With r²SCAN, we obtain for tetragonal SrNa2SiS4 [I-42m] an average electron effective mass of 0.51 m_0.
Calculations on tetragonal ordered Sc0.25Ga0.25Al0.5N [P4mm] with WC (remark: doubtful) yield an average electron effective mass of 0.23 m_0.
With mBJ, we obtain for rhombohedral NaGeI3 [R3m] an average electron effective mass of 0.29 m_0.
Calculations on monoclinic Bi2Mg2O7 [C2/m] with r²SCAN yield an average electron effective mass of 0.24 m_0.
Calculations on monoclinic Al2GaN2P [P21] (ε_[100] = +1%, uniaxial) with GGA-PBE yield an average electron effective mass of 0.23 m_0.
With GGA-PBE, we obtain for monoclinic rubidium molybdate (ε_[100] = +2.25%, uniaxial) (remark: doubtful) an average electron effective mass of 2.15 m_0.
Calculations on orthorhombic GaCuPCl [I212121] (-1.5% equibiaxial strain in (001), other strain components zero) with GGA-PBE yield an average electron effective mass of 0.18 m_0.
Calculations on vacancy-ordered double perovskite cesium hexachlorotitanate (2 GPa) with r²SCAN yield an average electron effective mass of 2.53 m_0.
With LAK, we obtain for orthorhombic ordered Sn0.5Ge0.5O2 [Pmn21] (biaxially strained by +2% in the (010) plane) an average electron effective mass of 0.20 m_0.
With r²SCAN, we obtain for Ag3BrI2 [P-3m1] an average electron effective mass of 0.19 m_0.
With GGA-PBE, we obtain for TiSiC2 [P63mc] an average electron effective mass of 0.67 m_0.
Calculations on Ga3Al2N5 [I-4m2] with GGA-PBE yield an average electron effective mass of 0.21 m_0.